Simulation summary

Zn2Si5O12 [P2_1, #4] | DFT-r2SCAN | shear modulus: 33 GPa | elastic modulus: 73 GPa
Ti6PbTe [Pm-3, #200], (312)-oriented surface | r2SCAN+rVV10 | E_surf: 1.7 J/m²
Mo3B2 [P4/mbm, #127] | DFT-r2SCAN | magnetic moment: 0.0 μB/atom
Ti8O5N3F8 [Pm, #6] | DFT-r2SCAN (remark: the magnetic order is undecided) | magnetic moment: 0.2 μB/atom